ReWSe4 (P-6m2)
functional: DFT (LDA)
cell volume per atom: 19.5 Å³/atom

ruthenium monosilicide (Fm-3m)
functional: DFT (LDA)
cell volume per atom: 14.0 Å³/atom

AlGa3N4 (Cm), Cm-ordered, unlike-pair fraction 42%
functional: DFT-PBE
cell volume per atom: 11.5 Å³/atom

MoW2S9 (Cmmm), under 1.5 GPa
functional: PET-OMAD-S (machine-learned potential)
cell volume per atom: 26.5 Å³/atom